DFT results

At the HISS level, hydrogen interstitial (H_i) in amorphous In-Ti oxide with In:Ti = 5:1 (155-atom sample no. 3) (remark: a learned potential made the glass; the activation energy is too high, to judge by measurements on In-Ga-Zn oxides) shows an activation energy for long-range migration out of the deepest trap site, charge +1 of 1.44 eV.